First-principles data

| formula | space group | theory | remark | net moment [μB per atom] |
|---|---|---|---|---|
| Ba2WS5 | Cmcm | r2SCAN | - | 0.00 |
| FeCoAl2 | P2/m | r2SCAN | - | 0.00 |
| MgNpRuO6 | P-31c | r2SCAN | the magnetic order is undecided | 0.00 |
| BiSbF | P-1 | r²SCAN+rVV10 | the magnetic order is undecided | 0.01 |
| Y2AgCuO4 | Amm2 | r2SCAN | - | 0.00 |
| pyrochlore bismuth pyrotitanate | - | r²SCANh | - | 0.00 |
| CuPtS2 | P21 | r²SCAN+rVV10 | - | 0.00 |
| B3C10N3 | Cm | r2SCAN | - | 0.00 |